DFT results

Formula  Space group  System  Theory  Remark  Average outward movement of the atoms coordinating the defect site [Å]  Maximum host-atom displacement [Å]
As1 Ga3 P2  Cc, no. 9  neutral As-on-P antisite defect (site 1 of 2), 36-atom simulation cell  DFT (r2SCAN)  -  0.061  0.065
Cr1 O4 Sn1  I-4m2, no. 119  neutral Cr-on-Sn antisite defect, 30-atom simulation cell  DFT-PBEsol  -  -0.147  0.194
La1 Ru4 Y1  F-43m, no. 216  neutral Ru-site vacancy, 24-atom simulation cell  DFT (r2SCAN)  -  0.045  0.153
Al1 Hf1 Ni1 Pd1  P-6m2, no. 187  neutral Al-on-Pd antisite defect, 32-atom simulation cell  DFT (r2SCAN)  -  0.013  0.205
Ba2 Ge1 In4 Sn3  P-4m2, no. 115  neutral In-on-Sn antisite defect (5-fold site), 30-atom simulation cell  DFT (r2SCAN)  -  -0.043  0.049
HfSnS3Te  Cm  neutral S vacancy (site 6 of 6), 24-atom cell  r2SCAN+D3(BJ)  -  0.056  0.129
Fe6 Ga1 Mn1  P-6m2, no. 187  neutral Fe-site vacancy (site 1 of 2), 24-atom simulation cell  DFT-PBEsol  doubtful  -0.018  0.121
Ag1 Co3 Nb2  Ama2, no. 40  neutral Nb-on-Ag antisite defect, 36-atom simulation cell  DFT-PBEsol  -  -0.007  0.186
Al2 As2 Ga5 Sb5  P1, no. 1  neutral As-on-Sb antisite defect (site 2 of 5), 28-atom simulation cell  DFT (r2SCAN)  -  -0.140  0.171
Bi2 F1 In1 O4  C2/m, no. 12  neutral O-site vacancy (4-fold site), 24-atom simulation cell  hybrid DFT (HSE06)  -  0.012  0.255
Ir5 Rh3  Cmmm, no. 65  neutral Rh-site vacancy (next to 8 Ir and 4 Rh), 32-atom simulation cell  DFT (r2SCAN)  -  -0.029  0.048
Pt3 W1  Pmmn, no. 59  neutral W-on-Pt antisite defect (site 2 of 2), 32-atom simulation cell  DFT (r2SCAN)  -  -0.019  0.065